{"compound": "film of BAs(110) [F-43m] on Na4OI2(001) [I4/mmm]", "method": "r2SCAN+rVV10", "work of separation [J m-2]": 0.194, "minimum atom–atom distance between film and substrate [Å]": 3.78, "interface dipole (ID) [eV]": 0.248}
{"compound": "film of LaSb5O12(10-14) [R-3m] on CuI(110) [F-43m]", "method": "r2SCAN+rVV10", "work of separation [J m-2]": 0.622, "minimum atom–atom distance between film and substrate [Å]": 1.86, "interface dipole (ID) [eV]": 1.04}
{"compound": "RuAs2(101) [Pnnm]/Ge(100) [Fd-3m] heterostructure", "method": "r2SCAN+rVV10 with HSE06 band edges", "valence-band edge of RuAs2 above that of Ge [eV]": -0.695, "conduction-band edge of RuAs2 above that of Ge [eV]": -0.368}
{"compound": "Rh7Ir", "space_group": "Fm-3m", "method": "r²SCAN", "r2SCAN-calculated adhesion work of the interface with (0001) sapphire [J m-2]": 1.51, "wetting ratio W_a/W_c on α-Al₂O₃(0001) from the r2SCAN meta-GGA": 0.33}
{"compound": "Fm-3m TiC(100) on Cmcm BaZnOS(010)", "method": "r2SCAN+rVV10 with HSE06 band edges", "remark": "this method failed a lab check: a barrier's change between two metals on one substrate", "electron barrier height [eV]": 1.36, "hole barrier height [eV]": 2.02}
{"compound": "PtF4(100) [Fdd2]/WSe2(0001) [P6_3/mmc] heterostructure, fit 2", "method": "r2SCAN+rVV10 with HSE06 band edges", "valence-band edge of PtF4 above that of WSe2 [eV]": -2.15, "conduction-band edge of PtF4 above that of WSe2 [eV]": -0.265}
{"compound": "film of SrSnO3(001) [Pnma] on CuInSe2(110) [I-42d]", "method": "r2SCAN+rVV10", "work of separation [J m-2]": 1.20, "minimum atom–atom distance between film and substrate [Å]": 1.96, "interface dipole (ID) [eV]": -0.533}
{"compound": "LaAl0.25Sc0.75O3–SrHf0.5Ge0.5O3 heterointerface, coherently strained to (001)-oriented SrTiO3", "method": "a dielectric-dependent hybrid with spin–orbit coupling", "valence-band edge of LaAl0.25Sc0.75O3 above that of SrHf0.5Ge0.5O3 [eV]": 0.501, "computed energy gap of LaAl0.25Sc0.75O3 [eV]": 6.29, "computed energy gap of SrHf0.5Ge0.5O3 [eV]": 7.18}
{"compound": "Pnma NiSi(011) on C2/m HgCdO2(100)", "method": "r2SCAN+rVV10", "minimum atom–atom distance between film and substrate [Å]": 1.62, "interface dipole (ID) [eV]": 0.0411}
{"compound": "ZnS(110) [F-43m]/BaS(100) [Fm-3m] heterostructure", "method": "r2SCAN+rVV10 with HSE06 band edges", "valence-band edge of ZnS above that of BaS [eV]": -0.261, "conduction-band edge of ZnS above that of BaS [eV]": 0.0775}
{"compound": "I41/amd ThCl4(101) on P63/mmc CaIn2P2(0001)", "method": "r2SCAN+rVV10 with HSE06 band edges", "valence-band edge of ThCl4 above that of CaIn2P2 [eV]": -4.04, "conduction-band edge of ThCl4 above that of CaIn2P2 [eV]": -0.0981}
{"compound": "Ca2Si(100) [Pnma]/Ca4Bi2O(001) [I4/mmm] heterostructure", "method": "r2SCAN+rVV10 with HSE06 band edges", "valence-band edge of Ca2Si above that of Ca4Bi2O [eV]": -0.620, "conduction-band edge of Ca2Si above that of Ca4Bi2O [eV]": -0.867}
{"compound": "film of PtSi(101) [Pnma] on ScGe(111) [Cmcm]", "method": "r2SCAN+rVV10", "work of separation [J m-2]": 2.53, "minimum atom–atom distance between film and substrate [Å]": 2.41, "contact potential difference (CPD) [eV]": 0.906}
{"compound": "P3121 Te(10-10) on P4/nmm TmOI(001)", "method": "r2SCAN+rVV10 with HSE06 band edges", "remark": "4f levels left out", "valence-band edge of Te above that of TmOI [eV]": 1.97, "conduction-band edge of Te above that of TmOI [eV]": -1.63}
{"compound": "ErSi on SiGe(110)", "method": "r2SCAN with HSE06 band edges", "remark": "4f levels left out", "electron barrier height [eV]": 0.703, "hole barrier height [eV]": 0.332}
{"compound": "film of Au(110) [Fm-3m] on SiGe(110) [F-43m]", "method": "r2SCAN+rVV10", "minimum atom–atom distance between film and substrate [Å]": 2.36, "interface dipole (ID) [eV]": 0.0686}
{"compound": "film of Rh(100) [Fm-3m] on Ba3GeO(010) [Pnma]", "method": "r2SCAN+rVV10", "remark": "this method failed a lab check: work of separation", "work of separation [J m-2]": 1.77}
{"compound": "R-3c PrAlO3(10-14) on Fm-3m SrO(100), fit 2", "method": "r2SCAN+rVV10", "work of separation [J m-2]": 0.712, "minimum atom–atom distance between film and substrate [Å]": 2.33, "interface dipole (ID) [eV]": 1.36}
{"compound": "R-3m Sb2Te3(0001) on F-43m GaP(111)B, fit 2", "method": "r2SCAN+rVV10", "work of separation [J m-2]": 0.758, "minimum atom–atom distance between film and substrate [Å]": 2.48, "interface dipole (ID) [eV]": -0.691}
{"compound": "Fd-3m MgAl2O4(110) on F-43m CdTe(110)", "method": "r2SCAN+rVV10 with HSE06 band edges", "valence-band edge of MgAl2O4 above that of CdTe [eV]": -2.69, "conduction-band edge of MgAl2O4 above that of CdTe [eV]": 3.29}
{"compound": "Zn0.375Cd0.625Se–Zn0.25Cd0.1875Mg0.5625Se heterointerface, coherently strained to (001)-oriented InP", "method": "HSE06 with spin–orbit coupling", "conduction-band edge of Zn0.25Cd0.1875Mg0.5625Se above that of Zn0.375Cd0.625Se [eV]": 0.618, "valence-band edge of Zn0.375Cd0.625Se above that of Zn0.25Cd0.1875Mg0.5625Se [eV]": 0.462, "computed energy gap of Zn0.375Cd0.625Se [eV]": 1.62, "computed energy gap of Zn0.25Cd0.1875Mg0.5625Se [eV]": 2.70}
{"compound": "film of Sr2Ta2O7(010) [Cmcm] on ZnF2(100) [P4_2/mnm]", "method": "r2SCAN+rVV10", "work of separation [J m-2]": 0.567, "minimum atom–atom distance between film and substrate [Å]": 2.00, "interface dipole (ID) [eV]": -1.57}
{"compound": "WSeS on Mo0.75W0.25Se2", "method": "r2SCAN+rVV10", "interfacial binding energy (E_b) [meV/Å^2]": 17.5, "d_interlayer [Å]": 3.47, "interfacial dipole shift [eV]": 0.0243}
{"compound": "film of Ni2Si(100) [Pnma] on YF3(101) [Pnma]", "method": "r2SCAN+rVV10", "minimum atom–atom distance between film and substrate [Å]": 1.92, "interface dipole (ID) [eV]": 0.855}
{"compound": "film of ZrSi2(001) [Cmcm] on PtO2(010) [Pnnm]", "method": "r2SCAN+rVV10", "remark": "this method failed a lab check: work of separation", "work of separation [J m-2]": 5.58}
{"compound": "film of Mo2N(001) [I4_1/amd] on TiC(100) [Fm-3m]", "method": "r2SCAN+rVV10", "work of separation [J m-2]": 4.92, "minimum atom–atom distance between film and substrate [Å]": 2.07, "contact potential difference (CPD) [eV]": -0.913}
{"compound": "In0.125Ga0.875N/GaN on GaN(0001)", "method": "HSE06 with spin–orbit coupling", "remark": "this method failed a lab check: barrier for holes", "valence-band edge of In0.125Ga0.875N above that of GaN [eV]": 0.137}
{"compound": "I41/amd Sn(100) on P63/mmc Ti2GaN(0001), fit 4", "method": "r2SCAN+rVV10", "work of separation [J m-2]": 3.33, "minimum atom–atom distance between film and substrate [Å]": 2.77, "contact potential difference (CPD) [eV]": -0.759}
{"compound": "GaN covered by a-Al2Si2O7", "method": "r2SCAN with hybrid band edges", "remark": "a learned potential made the glass; this method failed a lab check: barrier for electrons", "conduction-band edge of Al2Si2O7 above that of GaN [eV]": 3.72}
{"compound": "P6/mmm MgB2(0001) on Pm-3m TmTl(111)", "method": "r2SCAN+rVV10", "work of separation [J m-2]": 3.35, "minimum atom–atom distance between film and substrate [Å]": 2.63, "contact potential difference (CPD) [eV]": 1.76}
{"compound": "Y4AlN3", "space_group": "P6_3/mmc", "method": "r²SCAN", "shear modulus μ [GPa]": 83, "elastic modulus [GPa]": 202}
{"compound": "SrTiO3(100) [Pm-3m]/TbN(100) [Fm-3m] heterostructure", "method": "r2SCAN+rVV10 with HSE06 band edges", "remark": "4f levels left out", "valence-band edge of SrTiO3 above that of TbN [eV]": -1.87, "conduction-band edge of SrTiO3 above that of TbN [eV]": 0.735}